First-principles data

At the PBEsol ΔSCF on r²SCAN+rVV10 geometries level, a surface W atom (bonded to H and 10 W, and to 2 C of the adsorbate; 0.1 Å above the adsorbate-free surface's top heavy atom) beside intact adsorbed acetylacetone (enol) on pristine tungsten (110) substrate (adsorption density 0.88 nm⁻²) (remark: its lab check passed, but had no case like this) shows a core-level W 4f7/2 binding energy (from the Fermi level, calibrated to one measured line) of 31.31 eV and a core-level W 4f7/2 binding-energy shift (relative to the substrate's own line) of -0.08 eV.

According to r²SCAN ΔSCF, a W atom (bonded to 2 O at 2.20 to 2.34 Å and 9 W at 2.65 to 3.28 Å; in the electrode's outer plane) in a stack of amorphous HfO2 between W(110) electrodes with 6.2 more O per nm² (remark: atoms' shifts narrowly missed their lab check; one small model of the interface; the stack has a lower, rebuilt form) has a core-level W 4f7/2 binding energy (from the Fermi level, calibrated to one measured line) of 31.24 eV and a core-level W 4f binding-energy shift (relative to the mean line inside the electrode) of 0.16 eV.